Simulation summary

transition-state theory on RPBE//r²SCAN+rVV10 gives the reaction O-H* + SiH3Me → O-SiH2Me* + H2 (first ligand exchange) on a-SiO2 (4.1 OH/nm²) (lateral cell size 1.45 nm²) (remark: r2SCAN+rVV10 missed its lab check on barriers; one patch of a glass that a learned potential made) a log10 of the rate of crossing the barrier in s⁻¹ (from the gas at 1 Torr, per free site, 100 °C) of -22.1, a log10 of the rate of crossing the barrier in s⁻¹ (from the gas at 1 Torr, per free site, 200 °C) of -17.2, a log10 of the rate of crossing the barrier in s⁻¹ (from the gas at 1 Torr, per free site, 300 °C) of -14.0 and a log10 of the rate of crossing the barrier in s⁻¹ (from the gas at 1 Torr, per free site, 400 °C) of -11.7. DFT-r2SCAN predicts that the 12 O atoms (those within 4 Å of the defect) at an O vacancy (charge 0; the missing O was bonded to 4 In; nearest metals In at 1.7 Å, In at 2.2 Å, In at 2.3 Å, In at 2.6 Å and Zn at 3.1 Å) in non-crystalline In-Zn oxide of metal composition In:Zn = 1:1 (remark: not checked against measurements; a learned potential made the glass; includes a lasting rearrangement of the glass) has a mean initial-state O 1s binding-energy shift (relative to the same atoms without the defect) of -0.12 eV.